r2SCAN on r2SCAN+rVV10 geometries run on amorphous Al2O3 surface with F at an areal density of 7.2 atoms/nm², surface F atom (bonded to Al; accepting an H bond from O; 0.4 Å above the adsorbate-free surface's top heavy atom) beside intact adsorbed H2O, at a coverage of 0.90/nm² (remark: one small patch, and a learned potential made the glass; the surface is metastable, as it has a lower form; a bond of the surface opens) finished: ground-state q_Bader(F) = -0.85 e, Bader charge on F in the core-hole state, including the charge of the hole = 0.00 e
ωB97M-V//ωB97X-D3(BJ) run on gaseous MnMe(CO)3, name: tricarbonyl(methyl)manganese (remark: not checked against measurements; the double hybrid and the other functionals disagree) finished: anion vertical electron detachment energy (VEDE) = 1.84 eV
r2SCAN meta-GGA run on A15 Mo3Si (Pm-3n, no. 223) (remark: not checked against measurements) finished: fraction of the Fermi surface area on open sheets = 78 %, relative Fermi surface area of closed hole-like pockets = 19 %, S_e,closed/S_FS (area ratio, closed electron pockets to total Fermi surface) = 3 %
transition-state theory on optB88-vdW//r2SCAN+rVV10 run on AlN(0001) fully covered by NH2 and NH3 in a 3:1 ratio, one per top Al site, reaction N-H* + MoCp2H2 → N-MoH(C5H5)2* + H2 (MoCp2H2 = bis(cyclopentadienyl)dihydridomolybdenum), supercell area 1.00 nm², p_gas = 10 Pa (remark: r2SCAN+rVV10 missed its lab check on sticking probabilities; a higher saddle may lie on the way; an upper limit; other bonds change too; the polar slab has an unscreened field; with estimated vibrations) finished: lg(r_net / s⁻¹) per site, competing pathways excluded, T = 150 °C = -32.1, lg(r_net / s⁻¹) per site, competing pathways excluded, T = 250 °C = -26.1, lg(r_net / s⁻¹) per site, competing pathways excluded, T = 350 °C = -21.9, lg(r_net / s⁻¹) per site, competing pathways excluded, T = 450 °C = -18.9
DD-r2SCAN run on beta-Si3N4 (P63/m), Sb on N's site, on the N site with 3 Si neighbours at a mean 1.74 Å, net spin 0 μB at charge +4 and 1 μB at charge +3 (remark: it has rearranged away from the named sites; an unsure charge correction; such values missed their lab check) finished: vertical optical emission energy, conduction band to defect, charge +4 before capture = 5.57 eV, vertical optical transition energy for hole ionization at q = +4 = 1.38 eV
HSE06 on r2SCAN geometries run on a-InGaZnO (In:Ga:Zn = 2:1:2), Zn atom (neighbours O at 1.97, 2.01 and 2.03 Å; H at 1.61 Å; nearest metal Ga at 3.05 Å; 1.61 Å from the defect) at an O vacancy holding two H (charge +2; as one H on metal and a hydroxyl; the missing O was bonded to 2 In, 1 Ga and 1 Zn; nearest metals Zn at 1.9 Å, In at 2.2 Å, Ga at 2.4 Å, In at 2.6 Å and Zn at 3.2 Å) (remark: such values missed their lab check; a learned potential made the glass) finished: ⁶⁷Zn C_Q = -20.0 MHz, quadrupolar asymmetry = 0.83
ωB97X-D3(BJ) run on gaseous CoBr2⁻, triplet, anion of: cobalt dibromide finished: distance between the central Co atom and a coordinating Br atom = 2.314 Å, θ_Br-Co-Br = 180 degrees
ωB97M-V//ωB97X-D3(BJ) run on the gas-phase dissociative ionization e⁻ + RhF2(NH2) → RhF2⁺ + NH2 + 2 e⁻ (remark: not checked against measurements; a ground state's spin is unsure) finished: E_th (thermochemical, 0 K) = 12.57 eV
optB88-vdW//rev-vdW-DF2 run on atomic Cl adsorbed on Mo(110) (remark: the same calculation in rev-vdW-DF2 missed its lab check) finished: surface binding energy of the adsorbate, E_b (negative if bound) = -4.37 eV, formation energy ΔE_f with respect to gaseous HCl and H2 = -2.17 eV
optB88-vdW//rev-vdW-DF2 run on reaction Al(CH3CH(CH2)CH3)2* → Al(CH3CH(CH2)CH3)* + CH3CH(CH2)CH3* on Al-terminated Al3Ta(110) (remark: this method puts whole depositions too far uphill) finished: ΔE_r (each adsorbed species calculated separately) = 0.22 eV
r2SCAN meta-GGA run on a-InGaZnO (In:Ga:Zn = 5:1:6), O atom (bonded to 1 Ga and 2 Zn at 1.82 to 1.95 Å), defect-free quenched configuration #3 (remark: such values missed their lab check; a learned potential made the glass) finished: ¹⁷O quadrupole coupling constant (C_Q) = 3.48 MHz, quadrupolar asymmetry = 0.67
r2SCAN+rVV10 run on clean a-InGaZnO4 slab, P atom (bonded to 3 H, and to Zn of the surface) of intact adsorbed PH3, at a coverage of 0.86/nm² (remark: one small patch, and a learned potential made the glass) finished: distance from P to its nearest bonded H neighbour = 1.40 Å, longest P-H bond distance = 1.41 Å, adsorbate–surface P–Zn bond length = 2.38 Å, height h above the top non-H atom of the adsorbate-free slab = 0.7 Å
optB88-vdW//r2SCAN+rVV10 run on bare Co(0001) slab, reaction hexyne → C6H9* + H* (by C-H scission; hexyne = 3-hexyne), A = 0.84 nm² per cell (remark: not checked against measurements) finished: reaction energy from the separated reactants to the adsorbed products, with the surface annealed = -2.61 eV
r2SCAN+rVV10 run on pseudomorphic Hf on Mo(100), 3 monolayers (remark: the slab's magnetism may be an artefact) finished: work function = 4.25 eV, shortest distance between the first layer and substrate Mo atoms = 2.86 Å, magnitude of the topmost atomic layer's Hirshfeld magnetic moment per atom (spin only) = 0.60 Bohr magnetons, d-band centre of the outermost atomic layer, referenced to the Fermi energy = 1.75 eV
B3LYP-D4/C-PCM with 12 explicit outer waters run on C6H5O2⁻ anion in water, singlet, protonated at phenolic O; ligand, in any protonation state: catecholate finished: mean number of solute–H···OH₂ hydrogen bonds to the outer waters = 0.3, mean number of hydrogen bonds donated to the solute by outer-shell water molecules = 4.7
HSE06 hybrid DFT run on N_O in amorphous In-Zn oxide (In:Zn = 5:1), site: O, original bonds: O–In 2.09 Å, O–In 2.14 Å, O–In 2.19 Å (remark: a learned potential made the glass; not checked against measurements, and a related check on crystals missed; a single hole may be bound too weakly; one site in one model) finished: (+/0) charge transition level below the CBM = -0.35 eV, (0/-) charge transition level below the CBM = 0.01 eV, (+/0) charge transition level above the VBM = 2.19 eV, (0/-) charge transition level above the VBM = 1.84 eV
r2SCAN+rVV10 run on wurtzite GaN alloyed with Mg and Ta at 33.3% and 16.7% of the cation sites, respectively, σ = 0, single SQS configuration, Ga24Mg16Ta8N48 finished: CN_eff(Ga) = 3.8, average bond length of Ga = 1.951 Å, CN_eff(Ta) = 3.9, average bond length of Ta = 1.947 Å, CN_eff(Mg) = 3.9, average bond length of Mg = 2.054 Å
HSE06 hybrid DFT run on Si-I, Nb_i center, charge 0, spin 1/2, about C3v symmetry, nucleus: Nb with 10 Si at 2.45 to 2.81 Å, part of the defect and with the most spin (remark: transition-metal guests' couplings missed their lab check; sensitive to the k-mesh; much of the isotropic part may be the PAW potential's error; the PAW potential put a test molecule's isotropic part far off; the orbital term is left out, and may be large) finished: smallest-magnitude principal value of the ⁹³Nb hyperfine tensor = -12.9 MHz, intermediate-magnitude ⁹³Nb A-tensor eigenvalue = -97.4 MHz, largest-magnitude principal value of the ⁹³Nb hyperfine tensor = -97.4 MHz, core-polarization contribution to the ⁹³Nb isotropic hyperfine coupling constant = -17.9 MHz
r2SCAN+rVV10 run on tetragonal (P42/nmc) ZrO2 with Cr on 6.25% of the cation sites and compensating vacancies on 1.56% of the O sites, stress-free, one quasi-random Zr30Cr2O63 cell finished: average Bader charge of Cr = 1.87 e, average Bader charge of Zr = 2.69 e, average Bader charge of O = -1.34 e
PBE0-D3(BJ)//ωB97X-D3(BJ) run on neutral loss of SiHCl2 on electron ionization of gaseous Si2HCl5 (products: SiCl3⁺ + SiHCl2 + 2 e⁻), parent molecule: pentachlorodisilane (remark: not checked against measurements) finished: E_th (thermochemical, 0 K) = 11.10 eV
binary-encounter-Bethe (BEB) theory on Hartree-Fock orbitals with an ωB97M-V threshold run on gaseous borazine (remark: not checked against measurements) finished: σ_ion (total, electron impact, 100 eV) = 11.8 Å², σ_ion (total, electron impact, 200 eV) = 9.49 Å², σ_ion (total, electron impact, 500 eV) = 5.62 Å², σ_ion (total, electron impact, 1000 eV) = 3.42 Å²
ωB97M(2)//PBE0-D3(BJ) run on gas-phase reaction Ta(OtBu)5 + NH3 → Ta(NH2)(OtBu)4 + tBuOH (remark: not checked against measurements) finished: reaction enthalpy change, ΔH_rxn (298 K) = 43.9 kJ/mol
r2SCAN + Landauer transport run on (30-32)[1-210] symmetric tilt grain boundary in AlB2-type TiB2 (remark: this method missed its lab check on pure metals' clean boundaries) finished: AR = 2.91 fΩ m², average probability of electron reflection = 49.7 %, specific Landauer conductance (per unit area) = 0.1707 ×10¹⁵ S/m²
rev-vdW-DF2 run on the reaction Mo((CH3)3CN)2(N(CH3)2)2* → Mo((CH3)3CN)2(N(CH3)2)* + N(CH3)2* on Si-terminated tetragonal MoSi2(112) precovered with 15.7 Si per nm², 1.65 nm² cell (remark: this method missed its lab check on clean surfaces' barriers; the surface itself rearranges; the layer rearranges into a lower form than its reference; the search may have missed a lower arrangement of the layer; the layer is metastable) finished: activation energy from the adsorbed reactant = 0.28 eV, E_a,app (from the gas-phase reactant) = -2.49 eV